Calculated properties

Q: What does PBEsol give for Cu2 Ir1 (space group C2/m)?
A: The lowest ω_opt(Γ) (< 0 if imaginary) is 87.75 cm^-1.

Q: What does PBEsol give for CdGa2Se4 (space group P-42m)?
A: The lowest ω_opt(Γ) (< 0 if imaginary) is 57.42 cm^-1.